| Crystal | Space group | Case | experiment | Functional | Remark | Result |
|---|---|---|---|---|---|---|
| Rb2Se5 | P212121 | - | - | PBEsol+D3(BJ) | doubtful: it includes the strain energy of another functional's geometry | energy of formation -0.5 eV/atom |
| tetragonal Zr₂Ge₂PF | P4mm, No. 99 | - | - | PET-MAD-S 1.6 (machine-learned potential) | - | lowest optical phonon at the zone centre (negative if imaginary) -90.16 cm⁻¹ |
| tetragonal PtCuAl₄ | P4/mmm, No. 123 | - | - | DFT-PBE | - | density of states within about 0.2 eV of the Fermi level 0.366 states/eV per atom |
| orthorhombic Ba₃HfZr₂O₉ | Cmmm, No. 65 | -1.5% biaxial strain in the (001) plane | - | DFT-PBEsol | - | volume 14 Å³/atom |
| trigonal Bi₄Sb₂Te₅Se | P3m1, No. 156 | +3% biaxial strain in the (0001) plane | - | DFT (LDA) | - | calculated band gap 0.0 eV |
| orthorhombic TiHfO₄ | Cmmm, No. 65 | - | TiHfO4 (Pbcn): density 7.21 g/cm³ | DFT-PBEsol | - | density 7.087 g/cm³; mean distance to the nearest neighbour 1.982 Å; lattice constant a 6.616 Å; lattice constant b 6.665 Å; lattice constant c 3.086 Å; mean distance from the Hf site to its 6 nearest neighbours 2.062 Å |
| Ni2Cu2N | P4/mmm | -0.8% uniaxial strain along [110] | - | SevenNet-l3i5 (machine-learned potential) | - | volume 11 Å³/atom |
| orthorhombic Ge₃Si₃N₈ | Imm2, No. 44 | +1% biaxial strain in the (001) plane | - | DFT-PBEsol | - | energy relative to the unstrained cell 2.562 meV/atom; mean in-plane stress, positive in tension 4.600 GPa |
| Pb2HgZnS4 | Cm | on the lattice of Cd2HgZnS4 | - | DFT-PBEsol | - | calculated smallest direct gap 0.777 eV |
| bulk Janus 3R-MoSSe | - | at 2 GPa | - | PBE+D3(BJ) | - | lattice constant a 3.198 Å; lattice constant c 17.94 Å; density 6.489 g/cm³; mean distance to the nearest neighbour 2.436 Å; shortest distance from Se to its first shell of neighbours 2.517 Å; longest distance from Se to its first shell of neighbours 2.517 Å |
| rhombohedral SiGe | R3m, No. 160 | - | - | DFT-PBEsol | - | hole mass (harmonic mean over directions) 0.175 m_e |
| trigonal CuAlTe₂ | P3m1, No. 156 | -3% biaxial strain in the (0001) plane, other dimensions held | - | PET-OMAD-S (machine-learned potential) | - | energy relative to the unstrained cell 21.18 meV/atom; mean in-plane stress, positive in tension -4.433 GPa |
| trigonal GaBNP | P3m1, No. 156 | at 10 GPa | - | GW (G0W0 from PBE) | - | calculated band gap 1.6 eV |
| WS2 | P63/mmc | -2% biaxial strain in the (0001) plane | unstrained WS2 (P63/mmc): smallest direct gap 2.0 eV (300 K, A exciton transition energy, exciton binding not added) | DFT-HSE06 | - | calculated smallest direct gap 2.752 eV |
| monoclinic SnSi₃O₈ | C2/m, No. 12 | - | - | DFT-PBEsol | - | mean electron mass 0.36 m_e |
| cubic perovskite NaTaO₃ | - | - | - | SevenNet-0+D3(BJ) (machine-learned potential) | without LO-TO splitting | top optical phonon 576 cm-1 |